First-principles data

Compound	Symmetry	Method	Adsorption energy of H by RPBE [eV]
Mg8TiHg7(100)	Pmm2, orthorhombic	RPBE	-0.06